Calculated properties

compound & space group & case & method & remark & result \\
\hline
α-cristobalite SiO2(101) surface with 4.9 single silanol groups per nm² & - & band of the antisymmetric C-H stretch of CH3 bonded to Si (6 modes per cell) at the reacting site before the step O-SiMe3* + HfCl4 → O-HfCl3* + SiMe3Cl (earlier: SiMe3(NMe2) binds at O-H and loses NMe2 as HNMe2), 1.6 nm² surface cell & r2SCAN+rVV10 & such values missed their lab check in r2SCAN+rVV10 & intensity-weighted mean harmonic frequency 3094 cm^-1; anharmonicity-corrected wavenumber (Morse model) 2968 cm^-1; harmonic wavenumber after deuteration (H → D) 2288 cm^-1 \\
adsorbate-free Si(001)-(2x1) & - & band of the wag of SiH2 bonded to C and Si (mixed with the rock of CH3 bonded to Si; Si-C stretch of CH3 bonded to Si; one mode per cell) at the reacting site after the step SiH3CH3(g) → SiH2CH3* + H* (at the two atoms of one dimer (bare Si and bare Si)), 2.4 nm² surface cell & DFT-PBEsol & the product may have lower forms & harmonic vibrational wavenumber ν̃ 639 cm^-1 \\
HfO2 & Pca21 & vacancy of O next to interstitial H, charge -1, at a 4-fold site of O, C1 symmetry, local vibrational mode: the 2nd highest of 3 & PBEsol at r2SCAN's lattice & - & ω_harm 1384 cm^-1 \\